Simulation summary

r²SCAN on HSE06 geometries run on anatase TiO2 in I41/amd, V_O–Al_Ti pair, charge +2, spin 1/2, about C1 symmetry, nucleus: O with 3 Ti at 1.92 to 2.00 Å, 2.73 Å from the atom with the most spin (remark: the defect's images may have set the spin's place) finished: ¹⁷O quadrupole coupling constant = -0.94 MHz, spin density integrated over the atom's Voronoi cell = 0.044 electrons
r²SCAN on HSE06 geometries run on monoclinic ZrO2 in P21/c, point defect H_i, charge 0, spin 1/2, about C1 symmetry, nucleus: O with 4 Zr at 2.15 to 2.24 Å, 2.2 Å from the atom with the most spin (remark: this charge is never the stable one) finished: ¹⁷O quadrupole coupling constant = -0.73 MHz, spin density integrated over the atom's Voronoi cell = 0.033 electrons
PBEsol on HSE06 geometries run on m-HfO2, point defect Co_i, charge +3, spin 1, about Ci symmetry, nucleus: O with 4 Hf at 2.15 to 2.27 Å, 2.58 Å from the atom with the most spin, mean of 2 alike (remark: another electronic state than HSE06's; the sign means little, as η is near 1) finished: ¹⁷O quadrupole coupling constant = 1.58 MHz
r²SCAN on HSE06 geometries run on alpha-Al2O3, point defect C_i, charge +1, spin 1/2, about C1 symmetry, nucleus: O with 1 C at 1.45 Å and 3 Al at 1.94 to 2.08 Å, 1.45 Å from the atom with the most spin (remark: this charge is never the stable one) finished: ¹⁷O quadrupole coupling constant = -6.79 MHz, spin density integrated over the atom's Voronoi cell = 0.048 electrons